Compound  Case  Theory  Remark  Result
a-InGaZnO4 (low density, 5.24 g/cc)  O atom (bonded to 1 In and 2 Zn; 3.88 Å from the defect) at an O vacancy holding one H (charge +1; as H on metal; the missing O was bonded to 2 In and 2 Zn; nearest metals In at 2.2 Å, Zn at 2.3 Å, Zn at 3.2 Å, In at 3.3 Å and Ga at 3.5 Å)  LAK on r2SCAN geometries  such values missed their lab check; a learned potential made the glass; includes a lasting rearrangement of the glass  quadrupole coupling C_Q of ¹⁷O 3.94 MHz
In-Ga-Zn oxide (amorphous, 1:3:2 metal atomic ratio)  O atom (bonded to 2 Ga and 1 Zn; to 2 Ga and 2 Zn without the defect; 2.68 Å from the defect) at interstitial H (charge -1; as H on metal; nearest metals Ga at 1.6 Å, Zn at 2.0 Å, Ga at 2.6 Å, Ga at 2.9 Å and Ga at 3.0 Å)  r2SCAN  such values missed their lab check; a learned potential made the glass; usually not the lowest form at this charge  quadrupole coupling C_Q of ¹⁷O 4.15 MHz; field-gradient asymmetry η 0.79
In-Ga-Zn oxide (amorphous, 3:1:2 metal atomic ratio)  O atom (bonded to 2 In and 1 Zn; 2.10 Å from the defect) at interstitial H (charge +1; as a hydroxyl; nearest metals Zn at 2.2 Å, Ga at 2.5 Å, In at 2.6 Å, In at 2.9 Å and In at 2.9 Å)  LAK on r2SCAN geometries  such values missed their lab check; a learned potential made the glass  quadrupole coupling C_Q of ¹⁷O 3.76 MHz
amorphous In-Ga-Zn oxide (In:Ga:Zn = 3:2:1)  O atom (bonded to 2 In and 1 Zn at 1.96 to 2.07 Å), defect-free, quenched sample 2  LAK on r2SCAN geometries  such values missed their lab check; a learned potential made the glass  quadrupole coupling C_Q of ¹⁷O 4.66 MHz